First-principles data

Task: estimate the transition-state theory on HSE06-D3(BJ)//r²SCAN+rVV10 result for the reaction O-[C4H12NSi]* + Zr(NMe2)4 → O-Zr(NMe2)3* + [C4H12NSi]NMe2 (Zr(NMe2)4 = tetrakis(dimethylamido)zirconium) at a full inhibitor layer of bis(dimethylamino)dimethylsilane (bound by SiMe2(NMe2)2 + H* → SiC4H12N* + C2H7N; 2.1 per nm²), less one molecule per cell, on amorphous SiO2 with 4.1 OH per nm² (1.45 nm² cell, gas at 10 Pa) (remark: not checked against measurements; one patch of a glass that a learned potential made; the reference layer relaxed to a lower form; the slab has a lower form; with estimated vibrations).
Answer: log10 of the net turnover frequency in s⁻¹ at 150 °C, neglecting competing reactions -14.7, log10 of the net turnover frequency in s⁻¹ at 250 °C, neglecting competing reactions -12.9 and log10 of the net turnover frequency in s⁻¹ at 350 °C, neglecting competing reactions -11.6

Q: What does transition-state theory on rev-vdW-DF2//r²SCAN+rVV10 give for the reaction Ru(chd)(CO)3 → Ru(chd)(CO)3* (between the inhibitors; Ru(chd)(CO)3 = tricarbonyl(1,3-cyclohexadiene)ruthenium) at a full inhibitor layer of pyridine (bound by pyridine → pyridine*; 2.5 per nm²) on clean ruthenium (0001) surface (1.57 nm² slab cell, gas phase at 10 Pa) (remark: not checked against measurements; from a constrained structure, not a true saddle; the inhibitors move aside, over an unknown barrier; the top may be a constrained point on the way into the layer; with estimated vibrations)?
A: The log10 of the net turnover frequency in s⁻¹ at 150 °C, neglecting competing reactions is -13.0, the log10 of the net turnover frequency in s⁻¹ at 250 °C, neglecting competing reactions is -11.2 and the log10 of the net turnover frequency in s⁻¹ at 350 °C, neglecting competing reactions is -10.0.

Q: What does transition-state theory on r²SCAN+rVV10 give for the reaction O-H* + MoO2Cl2 → O-MoO2Cl* + HCl on hydroxylated monoclinic ZrO2 (-111) surface with a bridging OH density of 4.5 nm⁻² (1.33 nm² slab cell, gas phase at 10 Pa) (remark: this method missed its lab check on sticking probabilities; a higher saddle may lie on the way; includes a rearrangement of the surface; the saddle covers only part of the step)?
A: The log10 of the net turnover frequency in s⁻¹ at 150 °C, neglecting competing reactions is 4.3, the log10 of the net turnover frequency in s⁻¹ at 250 °C, neglecting competing reactions is 4.2, the log10 of the net turnover frequency in s⁻¹ at 350 °C, neglecting competing reactions is 4.2 and the log10 of the net turnover frequency in s⁻¹ at 450 °C, neglecting competing reactions is 4.1.

Q: What does transition-state theory on r²SCAN+rVV10 give for the reaction Ru(tmm)(CO)3 → Ru(CO)3* + tmm* (Ru(tmm)(CO)3 = tricarbonyl(trimethylenemethane)ruthenium) at a full inhibitor layer of butylphosphonic acid (bound by BuPO3H2 → PC4H10O3* + ½ H2; 5.4 per nm²) on bare Cu(111) (1.48 nm² cell, gas at 10 Pa) (remark: not checked against measurements; a surface atom is drawn up, over an unknown barrier; from a constrained structure, not a true saddle; its electronic state is in doubt; the final products' energy is unknown; with estimated vibrations)?
A: The log10 of the net turnover frequency in s⁻¹ at 150 °C, neglecting competing reactions is -37.2, the log10 of the net turnover frequency in s⁻¹ at 250 °C, neglecting competing reactions is -30.2 and the log10 of the net turnover frequency in s⁻¹ at 350 °C, neglecting competing reactions is -25.3.

Q: What does transition-state theory on ωB97M-V//r²SCAN+rVV10 give for the reaction O-H* + Mo(MeCp)(CO)2(NO) → O-Mo(CO)2(NO)* + MeCpH (Mo(MeCp)(CO)2(NO) = dicarbonyl(methylcyclopentadienyl)(nitrosyl)molybdenum) at a full inhibitor layer of (dimethylamino)trimethylsilane (bound by SiMe3(NMe2) + H* → SiC3H9* + C2H7N; 2.7 per nm²), less one molecule per cell, on amorphous Al2O3 with 7.2 OH per nm² (1.11 nm² cell, gas at 10 Pa) (remark: not checked against measurements; an unconfirmed saddle; one patch of a glass that a learned potential made; the slab has a lower form; with estimated vibrations)?
A: The log10 of the net turnover frequency in s⁻¹ at 150 °C, neglecting competing reactions is -14.7, the log10 of the net turnover frequency in s⁻¹ at 250 °C, neglecting competing reactions is -12.3 and the log10 of the net turnover frequency in s⁻¹ at 350 °C, neglecting competing reactions is -10.7.

Q: What does transition-state theory on rev-vdW-DF2//r²SCAN+rVV10 give for the reaction N-H* + MoCl5 → N-MoCl4* + HCl at a full inhibitor layer of 1,2,4-triazole (bound by triazole + NH2* → C2H2N3* + NH3; 3.4 per nm²), less one molecule per cell, on a-Si3N4 slab terminated by NH2 (4.3 nm⁻²) and NH (4.3 nm⁻²) (1.16 nm² slab cell, gas phase at 10 Pa) (remark: not checked against measurements; an unconfirmed saddle; its edge-sharing tetrahedra may be unusually reactive; one patch of a glass that a learned potential made; the slab has a lower form; with estimated vibrations)?
A: The log10 of the net turnover frequency in s⁻¹ at 250 °C, neglecting competing reactions is -2.0, the log10 of the net turnover frequency in s⁻¹ at 400 °C, neglecting competing reactions is -1.6 and the log10 of the net turnover frequency in s⁻¹ at 550 °C, neglecting competing reactions is -1.5.

Q: What does transition-state theory on rev-vdW-DF2//r²SCAN+rVV10 give for the reaction O-H* + Hf(NMe2)4 → O-Hf(NMe2)3* + HNMe2 (Hf(NMe2)4 = tetrakis(dimethylamido)hafnium) at a full inhibitor layer of iodoethane (bound by EtI → C2H5* + I*; 1.7 per nm²) on a-HfO2 (6.7 OH/nm²) (1.19 nm² slab cell, gas phase at 10 Pa) (remark: not checked against measurements; crowded by its periodic images; one patch of a glass that a learned potential made; other bonds change too; with estimated vibrations)?
A: The log10 of the net turnover frequency in s⁻¹ at 150 °C, neglecting competing reactions is 4.1, the log10 of the net turnover frequency in s⁻¹ at 250 °C, neglecting competing reactions is 4.1 and the log10 of the net turnover frequency in s⁻¹ at 350 °C, neglecting competing reactions is 4.0.

Q: What does transition-state theory on rev-vdW-DF2//r²SCAN+rVV10 give for the reaction MoO2Cl2 → MoO2Cl2* (between the inhibitors) at a full inhibitor layer of acetylacetone (enol) (bound by Hacac → C5H7O2* + ½ H2; 2.7 per nm²) on bare W(110) (1.48 nm² cell, gas at 10 Pa) (remark: not checked against measurements; from a constrained structure, not a true saddle; the top may be a constrained point on the way into the layer; with estimated vibrations)?
A: The log10 of the net turnover frequency in s⁻¹ at 250 °C, neglecting competing reactions is -1.7, the log10 of the net turnover frequency in s⁻¹ at 400 °C, neglecting competing reactions is -1.4 and the log10 of the net turnover frequency in s⁻¹ at 550 °C, neglecting competing reactions is -1.2.

Task: estimate the transition-state theory on rev-vdW-DF2//r²SCAN+rVV10 result for the reaction Ru(chd)(CO)3 → Ru(chd)(CO)2* + CO (Ru(chd)(CO)3 = tricarbonyl(1,3-cyclohexadiene)ruthenium) on Mo native oxide, modeled as a-MoO3 with 4.1 OH/nm² (1.46 nm² slab cell, gas phase at 10 Pa) (remark: this method missed its lab check on sticking probabilities; an electron probably moves on adsorption; from a constrained structure, not a true saddle; one patch of a glass that a learned potential made; with estimated vibrations).
Answer: log10 of the net turnover frequency in s⁻¹ at 150 °C, neglecting competing reactions -4.2, log10 of the net turnover frequency in s⁻¹ at 250 °C, neglecting competing reactions -3.7, log10 of the net turnover frequency in s⁻¹ at 350 °C, neglecting competing reactions -3.4 and log10 of the net turnover frequency in s⁻¹ at 450 °C, neglecting competing reactions -3.1

Task: estimate the transition-state theory on ωB97M-V//r²SCAN+rVV10 result for the reaction BuPO3H2 → PC4H11O3(H)* (in which the surface's O-H bond parts, with what it took from the surface in brackets; BuPO3H2 = butylphosphonic acid) on amorphous WO3, OH coverage 4.1 nm⁻² (native WOx model) (1.46 nm² slab cell, gas phase at 10 Pa) (remark: r2SCAN+rVV10 missed its lab check on sticking probabilities; no saddle was found; one patch of a glass that a learned potential made; the product can fall back, so it assumes a further step that takes 1 s).
Answer: log10 of the net turnover frequency in s⁻¹ at 150 °C, neglecting competing reactions 1.9, log10 of the net turnover frequency in s⁻¹ at 250 °C, neglecting competing reactions -1.7, log10 of the net turnover frequency in s⁻¹ at 350 °C, neglecting competing reactions -4.1 and log10 of the net turnover frequency in s⁻¹ at 450 °C, neglecting competing reactions -5.9

Q: What does transition-state theory on rev-vdW-DF2//r²SCAN+rVV10 give for the reaction [C4H9S]* + MoO2Cl2 → Cl* + [C4H9S]MoO2Cl at a full inhibitor layer of butanethiol (bound by BuSH + OH* → C4H9S* + H2O; 2.7 per nm²), less one molecule per cell, on amorphous TiO2 with 4.1 OH per nm² (1.46 nm² cell, gas at 10 Pa) (remark: not checked against measurements; no saddle was found; one patch of a glass that a learned potential made; the adsorbed product is only the whole precursor, with a bridging ligand; the products lie above the transition state; with estimated vibrations)?
A: The log10 of the net turnover frequency in s⁻¹ at 250 °C, neglecting competing reactions is 4.2, the log10 of the net turnover frequency in s⁻¹ at 400 °C, neglecting competing reactions is 4.2 and the log10 of the net turnover frequency in s⁻¹ at 550 °C, neglecting competing reactions is 4.1.

Q: What does transition-state theory on r²SCAN+rVV10 give for the reaction O-H* + RuO4 → O* and (RuO4·H)* on TiN(111), with a full layer of O in the places of the next N, and H on one O in three (0.93 nm² cell, gas at 10 Pa) (remark: this method missed its lab check on sticking probabilities; includes a rearrangement of the surface)?
A: The log10 of the net turnover frequency in s⁻¹ at 150 °C, neglecting competing reactions is 4.3, the log10 of the net turnover frequency in s⁻¹ at 250 °C, neglecting competing reactions is 4.3, the log10 of the net turnover frequency in s⁻¹ at 350 °C, neglecting competing reactions is 4.2 and the log10 of the net turnover frequency in s⁻¹ at 450 °C, neglecting competing reactions is 4.2.